{"formula": "Hf6PdSb2", "sg": "P-62m", "xc": "r2SCAN", "width of the energy range where the principal components of Re ε differ in sign [eV]": 0.04, "⟨ε_2^inter⟩ (800–2500 nm)": 29}
{"formula": "La5Ir4Sn10", "sg": "P4/mbm", "xc": "r2SCAN", "density of states at the Fermi level with spin-orbit coupling [per eV per atom]": 0.47}
{"formula": "LaAcH6", "sg": "R-3m", "xc": "HSE06", "calculated band gap [eV]": 0.68}
{"formula": "Ti4NbPt5", "sg": "P4/mmm", "xc": "r2SCAN", "formation energy from the elements [eV/atom]": -0.93}
{"formula": "NaZnVF6", "sg": "P-31c", "xc": "r2SCAN+U", "VBM offset between the two spin channels [eV]": 2.54, "absolute difference between majority- and minority-spin CBM energies [eV]": 1.19}
{"formula": "Zr3Co2PtAl3", "sg": "P-62m", "xc": "r2SCAN", "4d orbital population per Zr atom (occupied states)": 3.1, "centre of gravity of the occupied Zr 4d states with respect to the Fermi energy [eV]": -2.18, "3d orbital population per Co atom (occupied states)": 7.8, "centre of gravity of the occupied Co 3d states with respect to the Fermi energy [eV]": -2.02, "5d orbital population per Pt atom (occupied states)": 9.0, "centre of gravity of the occupied Pt 5d states with respect to the Fermi energy [eV]": -4.44}
{"formula": "HfTi2Ni2Pd2As4", "sg": "Pm", "xc": "r2SCAN", "formation energy from the elements [eV/atom]": -0.76}
{"formula": "Mn3NbO8", "sg": "Cc", "xc": "r2SCAN+U", "volume [Å³/atom]": 11.2}
{"formula": "Sc4Cu2AuZn", "sg": "R-3m", "xc": "r2SCAN", "magnitude of the Zn quadrupole coupling constant [MHz]": 1.91, "highest pure quadrupole resonance frequency of zinc [MHz]": 0.572}
{"formula": "La6Ru3Ag", "sg": "P21/m", "xc": "r2SCAN", "4d orbital population per Ag atom (occupied states)": 9.8, "centre of gravity of the occupied Ag 4d states with respect to the Fermi energy [eV]": -5.19}
{"formula": "Sr2LuOsO6", "sg": "P2_1/c", "xc": "r2SCAN", "5d orbital population per Lu atom (occupied states)": 1.3, "occupied Lu 5d band centre relative to the VBM [eV]": -4.07, "4f orbital population per Lu atom (occupied states)": 14, "occupied Lu 4f band centre relative to the VBM [eV]": -2.86, "5d orbital population per Os atom (occupied states)": 5.2, "occupied Os 5d band centre relative to the VBM [eV]": -4.51}
{"formula": "CsIrV2O8", "sg": "P-3", "xc": "r2SCAN", "size of the spin moment per iridium atom with spin-orbit interaction included [μ_B]": 0.66, "total spin magnetic moment with spin-orbit coupling [μB per formula unit]": 1.71}
{"formula": "TlPbVBr6", "sg": "P312", "xc": "r2SCAN+U+rVV10", "local magnetic moment on V [μ_B]": 1.87}
{"formula": "FeCo2Pd6", "sg": "C2/m", "xc": "r2SCAN", "calculated band gap [eV]": 0.00}
{"formula": "RbSrCo2Br8", "sg": "P-1", "xc": "r2SCAN+U+rVV10", "distance to the convex hull [meV per atom]": 106, "mass density [g/cm^3]": 3.92}
{"formula": "Sr3AgAu3", "sg": "C2/m", "xc": "r2SCAN", "elastic stiffness C11 [GPa]": 65.6, "elastic stiffness C12 [GPa]": 38.7, "elastic stiffness C13 [GPa]": 35.9, "elastic stiffness C22 [GPa]": 66.4, "elastic stiffness C23 [GPa]": 37.1, "elastic stiffness C33 [GPa]": 63.5}
{"formula": "HfFe3B2", "sg": "P6/mmm", "xc": "r2SCAN", "reflectance at 450 nm [%]": 45, "reflectance at 550 nm [%]": 56, "reflectance at 633 nm [%]": 58, "reflectance at 650 nm [%]": 58}
{"formula": "Ag4InGa2", "sg": "P1", "xc": "r2SCAN", "ħω_p [eV]": 4.87, "v_F,rms [×10⁵ m/s]": 7.99, "λ × ρ_0 [×10⁻¹⁶ Ω m²]": 17.5, "lowest plasma frequency ω_p [eV]": 4.39, "plasma frequency along the direction where it is highest [eV]": 5.24, "ρλ product along the best axis [×10⁻¹⁶ Ω m²]": 15.3}
{"formula": "AgNbS2", "sg": "P6_3/mmc", "xc": "r2SCAN", "real part of the dielectric constant at a wavelength of 633 nm": 8.1, "dielectric loss factor ε″ at 633 nm wavelength": 14}
{"formula": "PbCu(SO4)(OH)2", "sg": "P2_1/m", "xc": "r2SCAN+U+rVV10", "6s orbital population per Pb atom (occupied states)": 1.9, "occupied Pb 6s band centre relative to the VBM [eV]": -5.97, "6p orbital population per Pb atom (occupied states)": 0.9, "occupied Pb 6p band centre relative to the VBM [eV]": -4.62, "3d orbital population per Cu atom (occupied states)": 9.2, "occupied Cu 3d band centre relative to the VBM [eV]": -3.44}
{"formula": "ZnIn2Sn", "sg": "P4/mmm", "xc": "r2SCAN", "formation energy from the elements [eV/atom]": 0.13}
{"formula": "Ag6Au5Zn", "sg": "Immm", "xc": "r2SCAN", "abs. cross section per particle volume (small sphere in water, 400–700 nm) [μm²/μm³]": 35, "abs. cross section per particle volume (small sphere in water, 700–1350 nm) [μm²/μm³]": 0.89}
{"formula": "Na2PdP2O7", "sg": "C2/c", "xc": "r2SCAN", "hole effective mass along c [m₀]": 2.2}
{"formula": "Gd-211 (BaGd2CuO5)", "xc": "r2SCAN shifted to the HSE06 gap", "refractive index along the a axis at 589 nm": 2.14, "n_b(589 nm)": 2.11, "index of refraction for c-polarized light (589 nm)": 2.03}